First-principles data

LaCsTe2 [R-3m] was studied in r2SCAN+rVV10, where its formation energy from the elements equals -1.76 eV/atom.